Relaxed structures from a DFT study of the gas-phase abstraction Al(CH3CH(CH3)O)(CH3)2 + O → Al(CH3CH(CH2)O)(CH3)2 + OH

They can include metastable forms and fragments. Learned potentials proposed many of the starting structures.

The products' complex (1 Al, 5 C, 13 H and 2 O atoms, triplet), relaxed in ωB97X-D3(BJ):
21
pbc="F F F"
Al -1.106 -0.213 -0.073
C -2.744 -0.861 0.759
H -2.555 -1.322 1.741
H -3.265 -1.594 0.122
H -3.432 -0.013 0.918
C -0.091 -2.441 -0.08
H -0.079 -2.604 1.001
H -0.862 -2.933 -0.679
H 0.835 -2.135 -0.572
C 0.763 2.454 -0.383
H -0.211 2.936 -0.254
H -0.468 0.676 -2.155
H 1.509 2.948 -1.014
C 1.16 1.353 0.55
H 1.543 1.823 1.483
C 2.293 0.494 -0.021
H 2.558 -0.303 0.69
H 1.983 0.031 -0.973
H 3.191 1.102 -0.214
O 0.055 0.559 0.924
O -1.078 0.043 -1.77

The reactants' complex (1 Al, 5 C, 13 H and 2 O atoms, triplet), relaxed in ωB97X-D3(BJ):
21
pbc="F F F"
Al -0.273 0.246 1.104
C -0.341 -0.161 3.007
H 0.617 0.113 3.479
H -0.501 -1.237 3.181
H -1.14 0.395 3.523
C -2.442 -0.665 0.586
H -3.038 -0.175 1.361
H -2.497 -0.274 -0.433
H -2.149 -1.709 0.73
C 0.04 -0.012 -2.232
H -0.705 -0.822 -2.286
H -0.464 0.911 -1.895
H 0.43 0.165 -3.247
C 1.163 -0.384 -1.266
H 1.652 -1.304 -1.637
C 2.215 0.717 -1.166
H 2.686 0.91 -2.144
H 3.002 0.43 -0.452
H 1.753 1.657 -0.816
O 0.644 -0.687 0.016
O -0.653 1.888 0.589
